Crystal, Theory, Harmonic mean of the directional hole effective masses [m₀], measured
marshite (CuI), DFT (r2SCAN), 0.479, hole mass 1.4 m_e (γ)